Simulation summary

r2SCAN meta-GGA run on m-hafnium dioxide, defect pair of strontium incorporated on the hafnium sublattice and nitrogen incorporated on the oxygen sublattice (Sr_Hf–N_O), charge -1, at a 3-fold site of O, C1 symmetry finished: bond length N-O (at the defect) = 1.542 Å, net spin moment = 0 μB